gaseous TiCl3(OH)⁺, doublet, cation of: trichloro(hydroxo)titanium
functional: ωB97X-D3(BJ)
shortest center-to-ligand Ti-Cl distance: 2.113 angstrom
maximum Ti–Cl distance (central atom to ligand): 2.256 angstrom
Ti-O internuclear distance: 1.703 angstrom
smallest Cl–Ti–Cl valence angle: 72 °
largest chlorine–titanium–chlorine bond angle: 116 °
angle Cl-Ti-O: 115 °

gaseous TiCl2(NEtMe)⁺, singlet, rearranged, cation of: dichloro(ethylmethylamido)titanium
functional: ωB97X-D3(BJ)
shortest titanium–chlorine distance: 2.142 angstrom
Ti-N internuclear distance: 1.765 angstrom